{"compound": "Ba4Pt2AuZn", "space_group": "P-6m2, hexagonal", "method": "sX-LDA", "calculated band gap [eV]": 0.00}
{"compound": "UAuP2", "space_group": "I4/mmm, tetragonal", "method": "PBEsol+SOC", "remark": "doubtful", "net moment [μB/atom]": 0.01}
{"compound": "ordered Cd0.25Hg0.25Zn0.5Te", "space_group": "Cm, monoclinic", "method": "Stillinger-Weber (force field)", "remark": "without LO-TO splitting", "top optical phonon [cm-1]": 266}
{"compound": "MoAu5", "space_group": "P-62m, hexagonal", "system": "-1% isotropic strain within the (0001) plane", "method": "HSE06", "volume [Å³/atom]": 17.0}
{"compound": "Ag2ZnSiTe4", "space_group": "I-42m, tetragonal", "method": "PBEsol", "volume [Å³/atom]": 29.1}
{"compound": "IrNiP", "space_group": "P4/nmm", "method": "r2SCAN", "remark": "without LO-TO splitting", "top optical phonon [cm-1]": 506}
{"compound": "PdTaF6", "space_group": "Fm-3m, cubic", "system": "external pressure of 6 GPa", "method": "r2SCAN", "lattice constant a [Å]": 8.273, "density [g/cm³]": 4.708, "mean distance to the nearest neighbour [Å]": 1.936, "shortest distance from F to its first shell of neighbours [Å]": 1.892, "longest distance from F to its first shell of neighbours [Å]": 1.892, "change in volume [%]": -10.41}
{"compound": "Hf2Sn", "space_group": "P63/mmc, hexagonal", "method": "LDA", "bulk modulus [GPa]": 132}
{"compound": "In3IrO", "space_group": "R-3c, rhombohedral", "method": "r2SCAN", "energy of formation [eV/atom]": -0.39}
{"compound": "MgAl2TiO6", "space_group": "P-3m1, trigonal", "method": "rSCAN", "calculated band gap [eV]": 0.18}
{"compound": "CaZrSO6", "space_group": "P312, trigonal", "method": "PBEsol", "energy of formation [eV/atom]": -2.28}
{"compound": "Lu2Co3NiSi4", "space_group": "Ibam, orthorhombic", "system": "ordering with Ibam symmetry, 25% of pairs unlike", "method": "PET-OMat-S (machine-learned potential)", "energy of formation [eV/atom]": -0.82}
{"compound": "ordered TiS1.5Te0.5", "space_group": "P3m1, trigonal", "method": "r²SCAN+D3(BJ)", "volume [Å³/atom]": 21.0}
{"compound": "C12H10Cl2HgN2O4", "space_group": "P-1, triclinic", "system": "external pressure of 1.5 GPa", "method": "HSE12", "calculated band gap [eV]": 3.62}
{"compound": "VPtGe", "space_group": "P21/m", "method": "LDA", "remark": "doubtful: it includes the strain energy of another functional's geometry", "energy of formation [eV/atom]": -0.44}
{"compound": "MoCo2Pt", "space_group": "P4/mmm, tetragonal", "method": "optB86b-vdW+SOC", "calculated band gap [eV]": 0.00}